- interstitial O in a stack with an a-HfO₂ dielectric, TiN(111) top and bottom electrodes and 5.2 extra O per nm², 1.3 Å from the electrode's outer plane at interface 2, 8.6×10¹³ per cm²: DFT (PBEsol) (remark: one site in one model; the defect moves or rebonds away from this site; includes a wider rearrangement of the stack; not checked against measurements) E_f(E_F,electrode) relative to molecular O₂ -6.67 eV
- wurtzite-type GaN with magnesium substituted on 25% and silicon on 25% of the cation sites, stress-free, one quasi-random Ga24Mg12Si12N48 cell: DFT-LDA (remark: not checked against measurements) unit-cell parameter a 3.139 angstrom, c-axis lattice parameter 5.058 angstrom
- beta-Ga2O3 (C2/m), As on O's site, on the O site with 4 Ga neighbours at a mean 2.01 Å, net spin 0 μB at charge +3 and 1 μB at charge +2, in a metastable form at charge +2: HSE06 hybrid DFT (remark: it has rearranged away from the named sites; one charge is never the lowest (negative U); the host also self-traps holes; such energies were too low in their lab check) vertical PL energy, valence band hole captured by the defect at q = +2 1.60 eV
- hydrogen atom transfer from adsorbed cyclo[CH₂CH₂CHCHCH] to the Al/Co-terminated CoAl(110) surface to leave adsorbed cyclopentadiene: rev-vdW-DF2 (remark: not checked against measurements) ΔE of reaction with adsorbates at infinite separation -0.72 eV